Computed values

Ru(CH2C(CH)CH2) adsorbed on Ru(0001) precovered with 11.8 O per nm², surface cell area 1.02 nm² / optB88-vdW//rev-vdW-DF2 (remark: the same calculation in rev-vdW-DF2 missed its lab check on clean surfaces) / energy of formation from Ru(s), CH$_4$(g) and H$_2$(g) 6.11 eV